{"compound": "ScTiCu4In2", "space_group": "I4mm", "method": "PBEsol", "E_form [eV atom⁻¹]": -0.12}
{"compound": "RhCuAl4", "space_group": "C2/m", "method": "MACE-MPA-0 (machine-learned potential)", "remark": "without LO-TO splitting", "highest-frequency Γ mode without LO–TO splitting [cm^-1]": 370}